{"compound": "BaVO2H", "space_group": "P4/mmm", "method": "HSE06", "maximum spin magnetic moment on a single atom [μB]": 1.800}
{"compound": "CsGdTe2", "space_group": "P63/mmc", "method": "r²SCAN", "maximum spin magnetic moment on a single atom [μB]": 6.784}
{"compound": "KV2S2O", "space_group": "P4/mmm", "system": "+1.6% biaxial strain in the (001) plane", "method": "HSE03", "maximum spin magnetic moment on a single atom [μB]": 1.795}
{"compound": "CuNb2O6", "space_group": "C2/m", "method": "PBEsol+SOC", "remark": "not the ground state", "maximum spin magnetic moment on a single atom [μB]": 0.611, "magnitude of the largest atomic orbital magnetic moment [μB]": 0.101}
{"compound": "RbCr5S8", "space_group": "C2/m", "system": "+1.5% biaxial strain in the (001) plane", "method": "PBEsol+U", "maximum spin magnetic moment on a single atom [μB]": 3.302}
{"compound": "Bi2RuFeO6", "space_group": "C2/m", "method": "HSE06", "maximum spin magnetic moment on a single atom [μB]": 4.109}
{"compound": "La2ScFeO6", "space_group": "P-6m2", "method": "SOGGA", "maximum spin magnetic moment on a single atom [μB]": 3.907}
{"compound": "Mn3IrRhSe8", "space_group": "Cm", "system": "at a pressure of 4 GPa", "method": "HSE12s", "remark": "not the ground state", "maximum spin magnetic moment on a single atom [μB]": 4.299}